* rhombohedral Rh4As4Te3Se in #146: AM05 (remark: doubtful: it includes the strain energy of another functional's geometry) E_mix (ref. RhAsTe and RhAsSe, both P213) 18.65 meV atom⁻¹